We ran r2SCAN meta-GGA on NiCu3 (Cmmm) and found that its 0 K compliance matrix element S11 is 6.27 1/TPa, its 0 K compliance matrix element S22 is 12.8 1/TPa, its 0 K compliance matrix element S33 is 6.56 1/TPa, its 0 K compliance matrix element S12 is -5.33 1/TPa, its 0 K compliance matrix element S13 is 1.00 1/TPa and its 0 K compliance matrix element S23 is -5.63 1/TPa. We ran r2SCAN meta-GGA on SrCu2O2 (I41/amd) and found that its sum of the 0 K compliance matrix elements S11 and S12 is 10.6 1/TPa, its 0 K compliance matrix element S13 is -3.80 1/TPa and its 0 K compliance matrix element S33 is 7.56 1/TPa. We ran r2SCAN meta-GGA on V3B2 (P4/mbm) and found that its sum of the 0 K compliance matrix elements S11 and S12 is 1.68 1/TPa, its 0 K compliance matrix element S13 is -0.48 1/TPa and its 0 K compliance matrix element S33 is 2.37 1/TPa. We ran r2SCAN meta-GGA on Co3N (P6322) and found that its sum of the 0 K compliance matrix elements S11 and S12 is 3.32 1/TPa, its 0 K compliance matrix element S13 is -1.51 1/TPa and its 0 K compliance matrix element S33 is 4.58 1/TPa.